Simulation summary

Calculations on CoPt4 (space group I4/mmm) with r2SCAN meta-GGA yield a mean Bader charge (Co) of 0.64 e and a mean Bader charge (Pt) of -0.16 e.
With r2SCAN meta-GGA, we obtain for LaSc4Zn5 (space group P4/mmm) a resistivity times mean free path along worst axis of 43.0 ×10⁻¹⁶ Ω m².
With r2SCAN meta-GGA, we obtain for Ca3Rh2Ga4 (space group C2/m) an elastic constant (C44) of 32.6 GPa, an elastic constant (C55) of 18.1 GPa, an elastic constant (C66) of 40.9 GPa, an elastic constant (C15) of 7.6 GPa, an elastic constant (C25) of -7.8 GPa and an elastic constant (C35) of -6.0 GPa.
With r²SCAN+rVV10, we obtain for monoclinic Rb3CeP2Se8 (space group P21/c) a mean Bader charge (Rb) of 0.82 e, a mean Bader charge (Ce) of 1.82 e, a mean Bader charge (P) of 0.53 e and a mean Bader charge (Se) of -0.67 e.